First-principles data

Compound, Case, Functional, Remark, Result
gaseous AlClI, name: chloroiodoaluminium, ωB97M-V//ωB97X-D3(BJ), not checked against measurements, vertical ionization energy 8.26 eV; vertical electron affinity (VEA) 1.98 eV; adiabatic electron affinity 2.61 eV; E(neutral) − E(anion) at the anion's equilibrium geometry 3.02 eV
gaseous ZnEt, name: ethylzinc, PBE0-D3(BJ)//ωB97X-D3(BJ), not checked against measurements, vertical ionization energy 7.08 eV; adiabatic IP 6.99 eV; vertical electron affinity (VEA) 0.62 eV; adiabatic electron affinity 0.70 eV; E(neutral) − E(anion) at the anion's equilibrium geometry 0.73 eV
gaseous TiCl3(acac), name: (acetylacetonato)trichlorotitanium, r²SCAN-D4//ωB97X-D3(BJ), not checked against measurements, vertical ionization energy 9.16 eV; adiabatic IP 8.93 eV; vertical electron affinity (VEA) 1.69 eV; adiabatic electron affinity 1.92 eV; E(neutral) − E(anion) at the anion's equilibrium geometry 2.30 eV
gaseous SiBr2I, name: dibromoiodosilyl radical, CCSD(T)//ωB97X-D3(BJ), not checked against measurements, vertical ionization energy 8.36 eV; vertical electron affinity (VEA) 2.23 eV; adiabatic electron affinity 3.18 eV; E(neutral) − E(anion) at the anion's equilibrium geometry 3.77 eV
gaseous AlMe(acac), name: (acetylacetonato)(methyl)aluminium, r²SCAN-D4//ωB97X-D3(BJ), not checked against measurements, vertical ionization energy 6.17 eV; adiabatic IP 5.00 eV; vertical electron affinity (VEA) 0.45 eV
gaseous NF, name: nitrogen monofluoride, B2GP-PLYP-D3(BJ)//ωB97X-D3(BJ), not checked against measurements, vertical ionization energy 12.74 eV; adiabatic IP 12.30 eV; adiabatic electron affinity 0.16 eV; E(neutral) − E(anion) at the anion's equilibrium geometry 0.52 eV
gaseous Si(OMe), name: methoxosilicon, PBE0-D3(BJ)//ωB97X-D3(BJ), not checked against measurements, vertical ionization energy 6.86 eV; adiabatic IP 6.35 eV; vertical electron affinity (VEA) 0.41 eV; adiabatic electron affinity 0.57 eV; E(neutral) − E(anion) at the anion's equilibrium geometry 0.71 eV
gaseous RuCpCl, name: chloro(cyclopentadienyl)ruthenium, CCSD(T)//ωB97X-D3(BJ), not checked against measurements, vertical ionization energy 8.03 eV; adiabatic IP 7.86 eV; vertical electron affinity (VEA) 0.52 eV
gaseous ReH, name: rhenium monohydride, ωB97M-V//ωB97X-D3(BJ), not checked against measurements, vertical ionization energy 7.61 eV; adiabatic IP 7.61 eV; vertical electron affinity (VEA) 0.64 eV; adiabatic electron affinity 0.74 eV
gaseous BaI2, name: barium diiodide, r²SCAN-D4//ωB97X-D3(BJ), not checked against measurements, vertical ionization energy 8.13 eV; AIE (cation rearranges) 7.70 eV; adiabatic electron affinity 1.18 eV
gaseous CH2(SiMe3)2, name: bis(trimethylsilyl)methane, B2GP-PLYP-D3(BJ)//ωB97X-D3(BJ), -, vertical ionization energy 9.58 eV; adiabatic IP 8.70 eV
gaseous SiOCl(OH), name: chloro(hydroxo)oxosilicon, PBE0-D3(BJ)//ωB97X-D3(BJ), not checked against measurements, vertical ionization energy 10.99 eV; adiabatic IP 10.41 eV; vertical electron affinity (VEA) 0.24 eV; adiabatic electron affinity 1.31 eV; E(neutral) − E(anion) at the anion's equilibrium geometry 2.68 eV
gaseous GeEtCl, name: chloro(ethyl)germanium, PBE0-D3(BJ)//ωB97X-D3(BJ), not checked against measurements, vertical ionization energy 8.69 eV; adiabatic IP 8.33 eV; vertical electron affinity (VEA) 0.89 eV; adiabatic electron affinity 1.10 eV; E(neutral) − E(anion) at the anion's equilibrium geometry 1.24 eV
gaseous BH3(NMe3), name: trihydrido(trimethylamine)boron, B2GP-PLYP-D3(BJ)//ωB97X-D3(BJ), not checked against measurements, vertical ionization energy 10.23 eV; adiabatic IP 8.71 eV
gaseous HfCl(NMe2)3, name: chlorotris(dimethylamido)hafnium, B2GP-PLYP-D3(BJ)//ωB97X-D3(BJ), not checked against measurements, vertical ionization energy 8.16 eV; adiabatic IP 7.43 eV
gaseous InHI, name: hydridoiodoindium, ωB97M-V//ωB97X-D3(BJ), not checked against measurements, vertical ionization energy 7.94 eV; adiabatic IP 7.04 eV; adiabatic electron affinity 2.33 eV